| Crystal | Space group | Case | Functional | Remark | Result |
|---|---|---|---|---|---|
| TaVMo | P4/nmm, #129 | (100) surface plane, 7.8-Å-thick slab | PBEsol | - | surface energy 3.07 J/m² |
| BaPt2Al2 | Cmme | Hg substituting for Al (4-fold site), 1 in 12 | r²SCAN+SOC | doubtful: it includes the strain energy of another functional's geometry | substitution energy 0.86 eV |
| Fe₂Al | P3̄m1, #164 | (0001) surface plane, 12.7-Å-thick slab | PBEsol | - | surface energy 2.95 J/m² |
| LaSbO₄ | I4₁/a, #88 | - | HSE06 | - | lattice constant a 5.416 Å; lattice constant c 11.70 Å; density 6.284 g/cm³; mean distance to the nearest neighbour 1.990 Å; shortest distance between two atoms 1.891 Å |
| La₂PbCl₂ | P3̄m1, #164 | neutral point defect Clᵢ, 30-atom supercell | r²SCAN+D3(BJ) | doubtful: the result may have an error that comes from the set-up or the analysis | largest shift of a host atom 2.639 Å |
| ScRu₂CoGa₄ | R3̄m, #166 | (112̄0) surface plane, 10.6-Å-thick slab | r²SCAN+rVV10 | doubtful: it includes the strain energy of another functional's geometry | surface energy 1.81 J/m² |
| HfTiSn | P6₃/mmc, #194 | - | r2SCAN | - | volume 20.0 Å³ per atom |
| Sn₂Ge₂SeS₅ | P2₁, #4 | - | rev-vdW-DF2 | - | mean electron effective mass 0.85 electron masses |
| Ta2NbGa2 | P4/mbm | (100) surface, 3.4 Å film | PBEsol | - | density of states within about 0.2 eV of the Fermi level 0.952 states/eV per atom |
| ScInGaN3 | P3m1 | Cd substituting for Sc (site 2 of 2), 1 in 6 | SevenNet-l3i5 (machine-learned potential) | - | substitution energy 4.74 eV |
| GeCu₂O₄ | C2/c, #15 | vanadium on the Ge site, on 1 of 4 sublattice sites | r²SCAN+rVV10 | - | theoretical widest gap near the Fermi level 0.889 eV; theoretical gap between filled and empty levels 0.000 eV |
| Ga₉Al₁₆Pb₂P₁₈As₉ | Cm, #8 | large pair separation | PET-OMat-S (machine-learned potential) | doubtful: the cell, or its vacuum, may be too small for this result | interaction energy of the pair (negative for attraction) 0.147 eV |
| RbPtO₆I | P312, #149 | (112̄0) surface plane, 7.8-Å-thick slab | HSE06 | - | ionization potential 6.92 eV |
| NiO2 | R-3m | sheet, 1 layer | rVV10 | - | ionization potential 8.31 eV |
| HfSnSe2Te2 | P3m1 | I substituting for Te (next to 3 Sn), 1 in 8 | r²SCAN+D3(BJ) | - | lattice constant a 3.921 Å; lattice constant c 13.15 Å; mean distance from the doped site to its 3 nearest neighbours 3.103 Å; change in volume per atom 1.358 % |
| Zr₆Al₂P | P6̄2m, #189 | (101̄0) surface plane, 19.5-Å-thick slab | MS-B86bl | - | density of states within about 0.2 eV of the Fermi level 0.900 states/eV per atom |
| Mg₃Zr₂ | R3̄m, #166 | - | HSE06 | - | bulk modulus 55 GPa |
| YCuSe₂ | P2₁/c, #14 | point defect Zr_{Y}, on 1 of 8 sublattice sites | HISS | - | theoretical gap between filled and empty levels 1.389 eV; net spin moment of the cell 1 μB; largest spin moment on one atom 0.702 μB |
| BaSrMgZnN | Pmmm | - | PET-OMat-S (machine-learned potential) | - | formation energy -0.30 eV per atom |
| CaMg₁₄Hf | P4/mmm, #123 | neutral point defect Vac_{Mg} (site 5 of 5), 32-atom supercell, elemental reference states | LAK | doubtful: it includes the strain energy of another functional's geometry | formation energy 1.12 eV |
| FePdSb₄ | P2₁/c, #14 | (001) surface plane, 6.4-Å-thick slab | HSE06 | - | theoretical band gap 0.00 eV |
| Rb₂NaLiTe₂ | P4̄m2, #115 | neutral point defect Na_{Li}, 24-atom supercell, elemental reference states | r2SCAN | - | formation energy 0.07 eV |
| Mg₂HgZn₂Se₅ | Cm, #8 | - | r2SCAN | - | lattice constant a 7.181 Å; lattice constant b 4.146 Å; lattice constant c 17.25 Å |
| Hf2Ge | I4/mcm | Be substituting for Ge, 1 in 8 | PBEsol | - | substitution energy 1.78 eV |